First-principles data

CH2-bridged OSG (SiCOH) with CH2 at 25% of the bridging sites (modeled as Si32C16O48H32), one HF molecule, at one cell's bottleneck, in a ring of 7 Si and 7 O atoms, centred 2.42 Å from the nearest atom of the undisturbed glass, closest contact H to O 1.59 Å, at the transition state | r2SCAN+rVV10 (remark: the glass is a bond-switching model) | highest harmonic vibrational wavenumber of the guest in the rigid glass: 3480 cm-1 | rigid-host harmonic frequency ω of guest mode 2 (in descending order of frequency): 810 cm-1 | 3rd highest harmonic frequency of the guest (host atoms fixed): 660 cm-1 | 4th highest harmonic vibrational wavenumber of the guest in the rigid glass: 250 cm-1 | 5th highest harmonic vibrational wavenumber of the guest in the rigid glass: 180 cm-1
amorphous Si36F8O68 representing fluorosilicate glass (SiOF) with 7 at.% F, one Xe atom, at one cell's bottleneck, in a ring of 7 Si and 7 O atoms, centred 2.47 Å from the nearest atom of the undisturbed glass, closest contact Xe to O 2.94 Å, at the transition state | r2SCAN+rVV10 (remark: the glass is a bond-switching model) | highest harmonic vibrational wavenumber of the guest in the rigid glass: 140 cm-1 | rigid-host harmonic frequency ω of guest mode 2 (in descending order of frequency): 110 cm-1
amorphous SiO2 (low density), one He atom, at one cell's lowest site, centred 3.04 Å from the nearest atom of the undisturbed glass, closest contact He to O 3.04 Å, at rest | r2SCAN+rVV10 (remark: the glass is a bond-switching model) | highest harmonic vibrational wavenumber of the guest in the rigid glass: 110 cm-1
glassy Sc2O3, one H2O molecule, at one cell's lowest site, centred 1.94 Å from the nearest atom of the undisturbed glass, closest contact H to O 1.26 Å, at rest | r2SCAN+rVV10 (remark: a learned potential made the glass; bonds of the glass change; for the intact gas, which may also react with the glass) | 7th highest harmonic vibrational wavenumber of the guest in the rigid glass: 530 cm-1 | 8th highest harmonic vibrational wavenumber of the guest in the rigid glass: 490 cm-1 | 9th highest harmonic vibrational wavenumber of the guest in the rigid glass: 300 cm-1
amorphous hydrogenated silicon carbide (a-SiC:H) containing 42 at.% hydrogen (Si40C44H60 model), one He atom, at one cell's lowest site, centred 2.89 Å from the nearest atom of the undisturbed glass, closest contact He to H 2.89 Å, at rest | r2SCAN+rVV10 (remark: the glass is a bond-switching model) | highest harmonic vibrational wavenumber of the guest in the rigid glass: 70 cm-1 | rigid-host harmonic frequency ω of guest mode 2 (in descending order of frequency): 60 cm-1
glassy Ta3N5, one H2O molecule, at one cell's lowest site, centred 2.33 Å from the nearest atom of the undisturbed glass, closest contact H to N 2.20 Å, at rest | r2SCAN+rVV10 (remark: a learned potential made the glass; for the intact gas, which may also react with the glass) | 7th highest harmonic vibrational wavenumber of the guest in the rigid glass: 330 cm-1 | 8th highest harmonic vibrational wavenumber of the guest in the rigid glass: 290 cm-1 | 9th highest harmonic vibrational wavenumber of the guest in the rigid glass: 180 cm-1
hydrogenated amorphous silicon carbon nitride (SiCN:H) with 39 at.% H (model composition Si36N22C28H54), one CH4 molecule, at one cell's lowest site, centred 2.88 Å from the nearest atom of the undisturbed glass, closest contact H to H 2.37 Å, at rest | r2SCAN+rVV10 (remark: the glass is a bond-switching model) | 13th highest harmonic vibrational wavenumber of the guest in the rigid glass: 90 cm-1
amorphous sp²-bonded BN, one Ne atom, at one cell's bottleneck, in a ring of 9 B and 9 N atoms, centred 2.17 Å from the nearest atom of the undisturbed glass, closest contact Ne to N 2.36 Å, at the transition state | r2SCAN+rVV10 (remark: the glass is a bond-switching model) | highest harmonic vibrational wavenumber of the guest in the rigid glass: 300 cm-1 | rigid-host harmonic frequency ω of guest mode 2 (in descending order of frequency): 120 cm-1
organosilicate glass (SiCOH) with one methyl group to three Si (modelled as Si30C10O55H30), one CO2 molecule, at one cell's bottleneck, in a ring of 11 Si and 11 O atoms, centred 1.64 Å from the nearest atom of the undisturbed glass, closest contact O to H 2.38 Å, at the transition state | r2SCAN+rVV10 (remark: the glass is a bond-switching model) | 7th highest harmonic vibrational wavenumber of the guest in the rigid glass: 110 cm-1 | 8th highest harmonic vibrational wavenumber of the guest in the rigid glass: 50 cm-1
organosilicate glass (SiCOH) with CH3/Si = 2/3 (Si27C18O45H54 model), one CH4 molecule, at one cell's bottleneck, centred 1.4 Å from the nearest atom of the undisturbed glass, closest contact H to H 2.01 Å, at the transition state | r2SCAN+rVV10 (remark: the glass is a bond-switching model; what the saddle joins is unconfirmed; the barrier is only a lower bound for its path; one of the path's saddles is unconfirmed, so the barrier may be too low; a lower path may be missing) | 7th highest harmonic vibrational wavenumber of the guest in the rigid glass: 1330 cm-1 | 8th highest harmonic vibrational wavenumber of the guest in the rigid glass: 1330 cm-1 | 9th highest harmonic vibrational wavenumber of the guest in the rigid glass: 1310 cm-1 | 10th highest harmonic vibrational wavenumber of the guest in the rigid glass: 390 cm-1 | 11th highest harmonic vibrational wavenumber of the guest in the rigid glass: 300 cm-1 | 12th highest harmonic vibrational wavenumber of the guest in the rigid glass: 230 cm-1
phosphosilicate glass (PSG) with P:Si = 1:8 (Si32P4O74 model), one He atom, at one cell's bottleneck, in a ring of 12 Si, 1 P and 13 O atoms, centred 2.22 Å from the nearest atom of the undisturbed glass, closest contact He to O 2.33 Å, at the transition state | r2SCAN+rVV10 (remark: the glass is a bond-switching model) | highest harmonic vibrational wavenumber of the guest in the rigid glass: 380 cm-1 | rigid-host harmonic frequency ω of guest mode 2 (in descending order of frequency): 290 cm-1
amorphous carbon-doped silicon oxide (SiCOH) with a methyl/Si molar ratio of unity (represented by Si22C22O33H66), one triplet O2 molecule, at one cell's lowest site, centred 2.47 Å from the nearest atom of the undisturbed glass, closest contact O to H 2.75 Å, at rest | r2SCAN+rVV10 (remark: the glass is a bond-switching model; the search can miss sites where the gas takes an electron or reacts) | highest harmonic vibrational wavenumber of the guest in the rigid glass: 1630 cm-1 | rigid-host harmonic frequency ω of guest mode 2 (in descending order of frequency): 90 cm-1 | 3rd highest harmonic frequency of the guest (host atoms fixed): 80 cm-1 | 4th highest harmonic vibrational wavenumber of the guest in the rigid glass: 60 cm-1 | 5th highest harmonic vibrational wavenumber of the guest in the rigid glass: 50 cm-1 | 6th highest harmonic vibrational wavenumber of the guest in the rigid glass: 40 cm-1
amorphous SiOCN with 11% H (modelled as Si40O40N18C10H14), one HCl molecule, at one cell's bottleneck, in a ring of 7 Si, 2 N and 5 O atoms, centred 1.75 Å from the nearest atom of the undisturbed glass, closest contact H to O 1.84 Å, at the transition state | r2SCAN+rVV10 (remark: the glass is a bond-switching model; for the intact gas, which may also react with the glass) | highest harmonic vibrational wavenumber of the guest in the rigid glass: 2590 cm-1 | rigid-host harmonic frequency ω of guest mode 2 (in descending order of frequency): 680 cm-1 | 3rd highest harmonic frequency of the guest (host atoms fixed): 520 cm-1 | 4th highest harmonic vibrational wavenumber of the guest in the rigid glass: 310 cm-1 | 5th highest harmonic vibrational wavenumber of the guest in the rigid glass: 210 cm-1
B- and P-doped silica glass with B:P:Si = 3:2:14 (simulated as Si28B6P4O75), one H2O molecule, at one cell's bottleneck, in a ring of 6 Si, 1 B, 1 P and 8 O atoms, centred 2.13 Å from the nearest atom of the undisturbed glass, closest contact H to O 1.77 Å, at the transition state | r2SCAN+rVV10 (remark: the glass is a bond-switching model; a lower path may be missing) | 7th highest harmonic vibrational wavenumber of the guest in the rigid glass: 310 cm-1 | 8th highest harmonic vibrational wavenumber of the guest in the rigid glass: 270 cm-1
a-SiOC (9 at.% C, H-free, Si42C10O64 supercell), one Kr atom, at one cell's bottleneck, in a ring of 10 Si, 1 C and 9 O atoms, centred 2.31 Å from the nearest atom of the undisturbed glass, closest contact Kr to O 2.62 Å, at the transition state | r2SCAN+rVV10 (remark: the glass is a bond-switching model) | highest harmonic vibrational wavenumber of the guest in the rigid glass: 200 cm-1 | rigid-host harmonic frequency ω of guest mode 2 (in descending order of frequency): 80 cm-1
Si44N62H26 model of a-SiN:H with 20% hydrogen content, one triplet O2 molecule, at one cell's lowest site, centred 2.03 Å from the nearest atom of the undisturbed glass, closest contact O to H 1.89 Å, at rest | r2SCAN+rVV10 (remark: the glass is a bond-switching model; the search can miss sites where the gas takes an electron or reacts) | highest harmonic vibrational wavenumber of the guest in the rigid glass: 1530 cm-1 | rigid-host harmonic frequency ω of guest mode 2 (in descending order of frequency): 230 cm-1 | 3rd highest harmonic frequency of the guest (host atoms fixed): 180 cm-1 | 4th highest harmonic vibrational wavenumber of the guest in the rigid glass: 140 cm-1 | 5th highest harmonic vibrational wavenumber of the guest in the rigid glass: 130 cm-1 | 6th highest harmonic vibrational wavenumber of the guest in the rigid glass: 60 cm-1